DFT results

r2SCAN+rVV10 predicts that the etch step (*O)3Si(OH) + HCl(g) → (*O)2SiCl(OH) + *OH (HCl breaking the Si-O back bond) on OH-covered amorphous SiO₂ (4.1 nm⁻²) (reactant-state bonds at one Si centre: r(Si–O) = 1.60/1.63/1.64/1.64 Å, cell area = 1.45 nm²) (remark: one patch of a glass that a learned potential made; one site of one small amorphous model; the surface is metastable, as it has a lower form) has a r(Si-Cl) at the TS, bond formed of 2.53 Å, a r(O-H) at the TS, bond formed of 1.04 Å, a Cl-H separation at the saddle point (bond broken in the reaction) of 1.83 Å, a Si-O separation at the saddle point (bond broken in the reaction) of 1.79 Å and a lower bound on the barrier's imaginary frequency along the reaction coordinate at the transition state of 187 cm^-1.
r2SCAN+rVV10 gives the reaction SiH3(g) + Cl* → SiH3Cl(g) (abstraction by a radical) at a surface Si atom on Cl-covered Si(110) (lateral cell area of 1.25 nm²) (remark: includes the strain of a crowded layer) a transition-state interatomic distance of the Si–Cl bond made in the reaction of 2.81 Å, a TS bond length of the Si–Cl bond that is cleaved of 2.14 Å and a lower bound on the size of the imaginary frequency along the reaction coordinate at the TS of 139 cm^-1.
r2SCAN+rVV10 gives the etch step (*Ge)SiCl3 + *Ge-Cl → *Ge-*Ge + SiCl4(g), where the two that stay were already bonded before the step (SiCl4 leaving, with a neighbour's Cl; once the site has reacted with 2 HCl) on chlorine-passivated Si₀.₅Ge₀.₅(100)-2×1 surface with a single Cl bonded to every dimer atom (reaction site: Si, initial bonds to Cl: 2.03, 2.03 and 2.04 Å, to Ge: 2.43 Å, bond broken: 2.43 Å, cell area: 1.22 nm²) (remark: includes the strain of a crowded layer; one random arrangement of the alloy) a Si-Cl distance at the transition state (a bond that the reaction forms) of 2.33 Å, a scissile Ge–Cl bond length in the transition structure of 2.34 Å and a scissile Si–Ge bond length in the transition structure of 3.33 Å.